{"compound": "amorphous Si3N4 with 4.3 NH2 and 4.3 NH per nm²", "system": "bis(acetylacetonato)dioxomolybdenum adsorbed on a full inhibitor layer of acetic acid (bound by AcOH + NH2* → C2H3O2* + NH3; 4.3 per nm²), 1.16 nm² cell", "method": "r2SCAN+rVV10", "remark": "one patch of a glass that a learned potential made; the slab has a lower form", "shortest distance from the molecule's H to an inhibitor's O [Å]": 2.22, "height of the precursor's Mo above the undisturbed layer's top heavy atom [Å]": 0.7, "net Bader charge of the adsorbed molecule [e]": -0.01}
{"compound": "B4 ZnO", "system": "Cd substituting for Zn, neutral defects, 1 × 10²⁰ cm⁻³, directionally averaged", "method": "HSE06 (partly with r2SCAN force constants) + T-matrix and Boltzmann transport", "remark": "the same calculation in r2SCAN missed its lab check", "lattice thermal conductivity at 300 K (free paths limited by boundaries to 20 nm) [W/(m K)]": 9.70, "lattice thermal conductivity at 300 K (free paths limited by boundaries to 100 nm) [W/(m K)]": 17.6, "lattice thermal conductivity at 300 K (free paths limited by boundaries to 1000 nm) [W/(m K)]": 27.6}
{"compound": "(111) surface of iridium with 25% of its fcc hollows occupied by oxygen in a 2×2 superstructure", "system": "O atom (in C3H5O; bonded to C, and to Ir of the surface) of reacted EtCOOH (split into C3H5O (on Ir and O) and OH (on Ir)), 0.98 nm⁻² coverage", "method": "RPBE ΔSCF on r2SCAN+rVV10 geometries", "remark": "not checked against measurements; other products may be lower", "core-level O 1s binding-energy shift (relative to O bonded to C in gaseous EtCOOH, after adding the adsorbate-free surface's work function) [eV]": -1.35}
{"compound": "aluminum nitride AlN", "space_group": "P6_3mc", "system": "wurtzite-type, sheared along [-1-123] on (11-22) with the remaining stresses relaxed to zero", "method": "DFT (PBEsol)", "true shear stress (at 1.4% shear strain) [GPa]": 1.77, "true shear stress (at 3.5% shear strain) [GPa]": 4.41, "true shear stress (at 7% shear strain) [GPa]": 8.63, "true shear stress (at 10.5% shear strain) [GPa]": 12.4, "true shear stress (at 14% shear strain) [GPa]": 15.4, "true shear stress (at 17.5% shear strain) [GPa]": 17.6}
{"compound": "bare silicon (001) wafer surface, 2×1 reconstructed", "system": "reaction SnCl2(g) → SnCl2* (addition to dangling bonds; the Sn atom bridges the two sites) at the two atoms of one dimer (bare Ge and bare Ge), periodic surface cell, 2.36 nm²", "method": "r2SCAN+rVV10", "length of the new Sn-Ge bond in the product (shorter of two) [Å]": 2.67, "length of the new Sn-Ge bond in the product (longer of two) [Å]": 2.69}
{"compound": "gas-phase reaction Cu(tfac) → Cu + tfac", "system": "tfac: trifluoroacetylacetonato", "method": "ωB97M(2)//PBE0-D3(BJ)", "remark": "not checked against measurements", "bond dissociation enthalpy at 298 K [kJ/mol]": 361.2}
{"compound": "O interstitial in amorphous In-Ga-Zn-O (In:Ga:Zn = 5:1:3)", "system": "site of a peroxide dumbbell at defect charge 0, one O lying 1.97 Å from Zn and 2.35 Å from In, its partner 2.11 and 2.16 Å from two In atoms", "method": "HSE06 (relaxed in HSE06)", "remark": "a learned potential made the glass; not checked against measurements, and a related check on crystals missed; one site in one model", "effective correlation energy U [eV]": -0.28}
{"compound": "dissociation of adsorbed Si3H8 into SiH3SiH2SiH2* and H* on Si-terminated CoSi2(111)", "method": "RPBE//rev-vdW-DF2", "remark": "not checked against measurements; an adsorbed state has a lower form, perhaps behind a barrier; a pose with a barely broken bond is lower", "reaction energy (each species adsorbed separately) [eV]": -0.84}
{"compound": "amorphous Ga2O3", "system": "O atom (bonded to 4 Ga at 2.00 to 2.05 Å), defect-free, quenched sample 4", "method": "r2SCAN with semicore states", "remark": "such values missed their lab check; a learned potential made the glass", "quadrupole coupling C_Q of ¹⁷O [MHz]": -1.13}
{"compound": "amorphous InZnO_x (In/Zn = 1/5)", "system": "O atom (bonded to 4 Zn; 2.78 Å from the defect) at an O vacancy holding one H (charge -1; as H on metal; the missing O was bonded to 1 In and 3 Zn; nearest metals Zn at 1.8 Å, Zn at 2.2 Å, In at 2.3 Å, Zn at 2.5 Å and Zn at 3.1 Å)", "method": "LAK on r2SCAN geometries", "remark": "such values missed their lab check; a learned potential made the glass; it may ionize in a larger cell; metals trap two of the electrons, and in HSE06 such forms are almost never as stable as charge +1; the sign means little, as η is near 1", "quadrupole coupling C_Q of ¹⁷O [MHz]": 1.69}
{"compound": "bcc Mo/fcc Ir heterointerface with Mo(110) ∥ Ir(111) as the contact planes", "system": "from bottom to top, interface supercell of 11:12 surface cells, strain no more than 1.8%, close-packed rows 13° off those of the crystal before", "method": "r2SCAN meta-GGA", "remark": "this method missed its lab check; an idealized interface", "work of adhesion (between the lower Mo and the upper Ir) [J/m²]": 5.17}
{"compound": "MoBr2 adsorbed on Mo(321)", "method": "optB88-vdW//rev-vdW-DF2", "remark": "the same calculation in rev-vdW-DF2 missed its lab check; some starts fell apart, so it may be short-lived", "formation energy (against Mo(s), HBr(g) and H2(g)) [eV]": -4.41}